ordered Bi₂Se₀.₅Te₂.₅(010) surface (C2/m), 6.5 Å slab; HSE12 (remark: doubtful: so small a gap may close between the k-points); calculated band gap Eg 0.08 eV